Calculated properties

Compound	Case	Functional	Remark	Mean bond length ⟨r⟩ of the stretching bonds [Å]
dried amorphous SiO$_2$ with strained, exposed Si sites and 1.4 free OH/nm²	band of the antisymmetric Hf-Cl stretch of Cl bonded to Hf (2 modes per cell) at the reacting site after the step O-H* + HfCl4 → O-HfCl3* + HCl, cell covering 1.5 square nanometres	rev-vdW-DF2	one small patch, and a learned potential made the glass; the product may have lower forms	2.320
Si(100)-(2×1), with one NH2 and one H on each dimer, and every NH2 on the same side of the row	band of the antisymmetric Mo-O stretch of O bonded to Mo (one mode per cell) at the reacting site after the step N-H* + MoO2Cl2 → N-MoO2Cl* + HCl, 1.2 nm² cell	GGA-PBEsol	the product may have lower forms	1.707